r2SCAN meta-GGA predicts that PrHSe [P63/mmc] (remark: 4f levels left out) has a calculated band gap of 2.4 eV.

HSE06 hybrid DFT gives Na2GeO3 [Cmc21] a calculated least direct gap of 5.16 eV and a calculated band gap with spin-orbit coupling of 4.92 eV.

r2SCAN meta-GGA predicts that the (10-14) facet of ordered Hf0.5Zr0.5C [R-3m] has a work function of 4.1 eV.

r2SCAN meta-GGA predicts that Tl4MoO5 [I-4] has a density of 7.32 g/cm³, an energy above competing phases of 25 meV/atom and a cohesive energy of 4.15 eV/atom.